Task: estimate the r2SCAN, from the Fermi surface result for the lanthanum platinum silicide LaPt₂Si (#63).
Answer: directionally averaged Drude plasma energy 4.34 eV

Task: estimate the r2SCAN result for the indium iridium sulfide InIrS₃ (#14).
Answer: bulk modulus K 117 GPa

Q: What does PBE give for intermetallic GdPtSn (#189)?
A: The ΔE_f is -1.1 eV/atom.

Q: What does r2SCAN+rVV10 give for phosphorus pentoxide (#166)?
A: The theoretical bandgap is 5.8 eV.
When P2O5 (amorphous) is measured, the optical gap is 8.6 eV (UV absorption edge).

Task: estimate the PBE result for selenium (#142).
Answer: ΔE_f 0.0 eV/atom
When Se (amorphous) is measured, the formation enthalpy is 1.2 kcal/mol (298 K, glassy).

Task: estimate the r2SCAN+U result for vanadium dioxide (#194).
Answer: ΔE_f -2.3 eV/atom
In the lab, V2O4 (α, P21/c) shows a formation enthalpy of -341.1 kcal/mol, or -2.465 eV/atom (298 K).

Q: What does r2SCAN give for the sodium calcium germanide Na₂CaGe (#59)?
A: The total magnetic moment per atom is 0.0 Bohr magnetons per atom.

Task: estimate the HSE06 result for the cesium potassium arsenide CsK₂As (#225).
Answer: theoretical direct band gap 1.73 eV

Q: What does r2SCAN+rVV10 give for intermetallic Sr₂ZnBi₂ (#59)?
A: The shear modulus of elasticity is 21 GPa and the modulus of elasticity in tension is 52 GPa.

Task: estimate the r2SCAN+rVV10 result for the yttrium aluminum chloride YAlCl₆ (#9).
Answer: theoretical direct band gap 4.40 eV

Task: estimate the r2SCAN result for Hf2Zr3O10 (I4/mmm).
Answer: ΔE_f -3.7 eV/atom

Task: estimate the r2SCAN result for Li3MgCd2P3 (I-4m2).
Answer: density ρ 3.62 g/cm³, formation energy with respect to competing phases 1 meV atom⁻¹ and E_coh 2.76 eV/atom

Task: estimate the r2SCAN result for rock-salt InN (Fm-3m).
Answer: density ρ 8.48 g/cm³, formation energy with respect to competing phases 169 meV atom⁻¹ and E_coh 3.52 eV/atom
In the lab, InN (P63mc) shows a density of 6.81 g/cm³ (298 K) and a cohesive energy of 3.86 eV per atom (heats of formation).

Task: estimate the r2SCAN result for Sc3Co4Al (I4/mmm).
Answer: volume increase of the magnetic state relative to the nonmagnetic state 3.40 % and Σ_M 0.92 %

Q: What does HSE06 give for Tl2HfF6 (C2/c)?
A: The theoretical direct band gap is 4.84 eV.

Q: What does PBEsol give for the chromium tantalum niobium oxide Cr₂TaNbO₈ (#44)?
A: The ΔE_f is -2.5 eV/atom.